At the r2SCAN on r2SCAN+rVV10 geometries level, a C atom (bonded to 3 H and N; one of 3 alike) of intact adsorbed NMe3 on O-precovered Ru(0001) (0.25 ML, hcp sites, 2×2) (adsorbate coverage of 0.99 per nm²) shows a Bader charge of C (ground state) of 0.25 e, a Bader charge of C (with the core hole, counting its charge) of -0.81 e and an adsorbate's gain of Bader electrons with the core hole (which overstates the charge transfer) of 0.30.
According to r2SCAN on r2SCAN+rVV10 geometries, a C atom (bonded to 2 C, and to 3 Mo of the surface; one of 2 alike) of intact adsorbed 3-hexyne on bare (110)-oriented molybdenum surface (adsorbate coverage of 0.89 per nm²) has a Bader charge of C (ground state) of -0.65 e, a Bader charge of C (with the core hole, counting its charge) of -1.33 e and an adsorbate's gain of Bader electrons with the core hole (which overstates the charge transfer) of 0.92.
At the r2SCAN on r2SCAN+rVV10 geometries level, a C atom (in C6H16HfN2; bonded to 2 H, N and C; one of 2 alike) of the adsorbed product of the step O-H* + O-Hf(NEtMe)3* → (O)2Hf(NEtMe)2* + HNEtMe (earlier: Hf(NEtMe)4 binds at O-H and loses NEtMe as HNEtMe) on amorphous SiO₂ surface with OH at an areal density of 4.1 nm⁻² (adsorbate coverage of 0.69 per nm²) (remark: one small patch, and a learned potential made the glass; the surface is metastable, as it has a lower form; the product may have lower forms) shows a Bader charge of C (ground state) of 0.40 e, a Bader charge of C (with the core hole, counting its charge) of -0.72 e and an adsorbate's gain of Bader electrons with the core hole (which overstates the charge transfer) of 0.10.
At the r2SCAN on r2SCAN+rVV10 geometries level, a C atom (bonded to O and 2 C, and to Si of the surface) of intact adsorbed acetylacetone (enol) on bare Si(100), with buckled dimers (p(2×2)) (coverage 0.85 per nm²) (remark: at best metastable, as a reacted form is lower) shows a Bader charge of C (ground state) of -0.10 e, a Bader charge of C (with the core hole, counting its charge) of -0.86 e and an adsorbate's gain of Bader electrons with the core hole (which overstates the charge transfer) of 0.36.
At the r2SCAN on r2SCAN+rVV10 geometries level, a C atom (bonded to 3 H and Al; one of 2 alike) of intact adsorbed AlMe3 on F-terminated amorphous Al₂O₃ (7.2 F nm⁻²) (adsorbate coverage of 0.90 per nm²) (remark: one small patch, and a learned potential made the glass; the surface is metastable, as it has a lower form; partly dissociated, with a bond stretched by over 18%; at best metastable, as a reacted form is lower; a bond of the surface opens) shows a Bader charge of C (ground state) of -0.76 e, a Bader charge of C (with the core hole, counting its charge) of -1.39 e, an adsorbate's gain of Bader electrons with the core hole (which overstates the charge transfer) of 0.07 and a range of the initial-state C 1s shifts over the like atoms (highest less lowest) of 0.15 eV.